Computed values

Within r2SCAN+U, Fe21Ga7O40 (C2) is found to have an E(lowest non-FM order) − E(FM) of -158 meV per magnetic atom.

TaNb3V2Se16S2 (Pm) was studied in r2SCAN+rVV10, where its E(lowest non-FM order) − E(FM) equals -15 meV per magnetic atom.

Mg3V7Si5O20 (C2/m) was studied in r2SCAN+U, where its E(lowest non-FM order) − E(FM) equals -285 meV per magnetic atom.

InAlNbSe5 (C2) was studied in r2SCAN+rVV10, where its E(lowest non-FM order) − E(FM) equals -6 meV per magnetic atom.

Within r²SCAN, NbMn6Os3 (R32) is found to have an E(lowest non-FM order) − E(FM) of -185 meV per magnetic atom.

Within r²SCAN, KBaNbMoO6 (Fddd) is found to have an E(lowest non-FM order) − E(FM) of -44 meV per magnetic atom.

Within r²SCAN, FeNi2Ge2As (Pnma) is found to have an E(lowest non-FM order) − E(FM) of -65 meV per magnetic atom.

Fe3CuAl4 (I4/mmm) was studied in r²SCAN, where its E(lowest non-FM order) − E(FM) equals -162 meV per magnetic atom.

Within r2SCAN+U, Sr2NiIrO6 (C2/m) is found to have an E(lowest non-FM order) − E(FM) of -13 meV per magnetic atom.

Within r²SCAN, Y2VMnC3 (C2/m) is found to have an E(lowest non-FM order) − E(FM) of -112 meV per magnetic atom.

Fe3GaAl2 (C2/m) was studied in r²SCAN, where its E(lowest non-FM order) − E(FM) equals -127 meV per magnetic atom.

Within r2SCAN+U, Mn2MoO6 (P42/mnm) is found to have an E(lowest non-FM order) − E(FM) of -6 meV per magnetic atom.

Within r2SCAN+rVV10, Mn2GeSe5 (P-3) is found to have an E(lowest non-FM order) − E(FM) of 12 meV per magnetic atom.

Within r²SCAN, MnGa (I41/amd) is found to have an E(lowest non-FM order) − E(FM) of 47 meV per magnetic atom.

TcTe2O6 (I4cm) was studied in r²SCAN, where its E(lowest non-FM order) − E(FM) equals -384 meV per magnetic atom.

Within r²SCAN, MnPdGa (I4mm) is found to have an E(lowest non-FM order) − E(FM) of 11 meV per magnetic atom.

Y2Mn2Cm2O5Te2F2 (C2) was studied in r²SCAN, where its E(lowest non-FM order) − E(FM) equals -121 meV per magnetic atom.

Within r2SCAN+U, NaCu2O2 (C2/m) is found to have an E(lowest non-FM order) − E(FM) of -6 meV per magnetic atom.

BaMnRuH6 (Cc) was studied in r²SCAN, where its E(lowest non-FM order) − E(FM) equals -32.7 meV per magnetic atom.

Within r²SCAN, Ca2NiPdNH (Pmmm) (remark: the magnetic order is undecided) is found to have an E(lowest non-FM order) − E(FM) of 3 meV per magnetic atom.

NaTlRhMo2O3(PO4)3 (P21/m) was studied in r2SCAN+U, where its E(lowest non-FM order) − E(FM) equals -69.4 meV per magnetic atom.

Within r²SCAN, CoOF (Pmn21) is found to have an E(lowest non-FM order) − E(FM) of -188 meV per magnetic atom.

La2AlCr2N5 (Cmcm) was studied in r²SCAN, where its E(lowest non-FM order) − E(FM) equals 7 meV per magnetic atom.

Within r2SCAN+rVV10, Fe2Se3 (Pmmn) is found to have an E(lowest non-FM order) − E(FM) of -411.1 meV per magnetic atom.

TiTaMn6 (Pmm2) was studied in r²SCAN, where its E(lowest non-FM order) − E(FM) equals -35 meV per magnetic atom.

Cu4FeGa3Rh2O11 (P3m1) was studied in r2SCAN+U, where its E(lowest non-FM order) − E(FM) equals -8 meV per magnetic atom.

Within r²SCAN, Y2Fe3Ir (R-3m) is found to have an E(lowest non-FM order) − E(FM) of 129 meV per magnetic atom.

CsFeMoO5 (P21) was studied in r²SCAN, where its E(lowest non-FM order) − E(FM) equals -340 meV per magnetic atom.

Within r2SCAN+U, Cr2Si5O12 (P1) is found to have an E(lowest non-FM order) − E(FM) of -244 meV per magnetic atom.